DFT results

Within r2SCAN, Zn5AgSr2 (Cmcm, No. 63) is found to have a dNN(Zn–Zn) of 2.53 angstrom, a shortest Ag–Zn bond length of 2.69 angstrom and a shortest Sr–Zn bond length of 3.23 angstrom.
Within r2SCAN+U+rVV10, Fe2Fr3Cl8 (C2/m, No. 12) is found to have a shortest Fe–Cl bond length of 2.25 angstrom and a shortest Fr–Cl bond length of 3.48 angstrom.
Within r2SCAN, Li8ThO6 (R-3) is found to have a shortest Li–O bond length of 1.89 angstrom and a shortest Th–O bond length of 2.32 angstrom.
Within r2SCAN, Sn4Pd2Sb (R-3m, No. 166) is found to have a shortest Pd–Sn bond length of 2.75 angstrom and a shortest Pd–Sb bond length of 2.95 angstrom.
InPd2Y2 (C2/c, No. 15) was studied in r2SCAN, where its dNN(Pd–Pd) equals 2.64 angstrom, its shortest Pd–In bond length equals 2.77 angstrom and its shortest Y–Pd bond length equals 2.90 angstrom.
MgRb2O2 (Ibam, No. 72) was studied in r2SCAN, where its shortest Mg–O bond length equals 2.00 angstrom and its shortest Rb–O bond length equals 2.79 angstrom.
Within r2SCAN, Co5W (P-62m, No. 189) is found to have a dNN(Co–Co) of 2.47 angstrom and a shortest W–Co bond length of 2.53 angstrom.
Within r2SCAN+rVV10, 2H-NbS2 is found to have a shortest Nb–S bond length of 2.48 angstrom.
Fr2IF (P4/nmm) was studied in r2SCAN+rVV10, where its shortest Fr–F bond length equals 2.78 angstrom and its shortest Fr–I bond length equals 4.01 angstrom.
Within r2SCAN+rVV10, AuYTe2 (P-42_1m, No. 113) is found to have a shortest Au–Te bond length of 2.86 angstrom and a shortest Y–Te bond length of 2.95 angstrom.
Zn2MgLa6 (Immm, No. 71) was studied in r2SCAN, where its dNN(Zn–Zn) equals 2.54 angstrom, its shortest La–Zn bond length equals 3.08 angstrom and its shortest La–Mg bond length equals 3.41 angstrom.
Within r2SCAN+rVV10, NpLa3Rb3S8 (R-3m, No. 166) is found to have a shortest Np–S bond length of 2.73 angstrom, a shortest La–S bond length of 2.88 angstrom and a shortest Rb–S bond length of 3.36 angstrom.
Co4MgB4 (P4_2/nmc, No. 137) was studied in r2SCAN, where its dNN(B–B) equals 1.76 angstrom, its shortest Co–B bond length equals 1.99 angstrom and its shortest Mg–Co bond length equals 2.66 angstrom.
Zn5NbZr6 (Immm, No. 71) was studied in r2SCAN, where its shortest Zr–Zn bond length equals 2.86 angstrom and its shortest Zr–Nb bond length equals 2.91 angstrom.
K5Ce2(SO4)6·H2O (Cc, No. 9) was studied in r2SCAN+U, where its shortest H–O bond length equals 0.97 angstrom, its shortest S–O bond length equals 1.45 angstrom, its shortest Ce–O bond length equals 2.39 angstrom and its shortest K–O bond length equals 2.65 angstrom.
NbFeNaS3 (P2_1/m, No. 11) was studied in r2SCAN, where its shortest Fe–S bond length equals 2.26 angstrom, its shortest Nb–S bond length equals 2.48 angstrom and its shortest Na–S bond length equals 2.83 angstrom.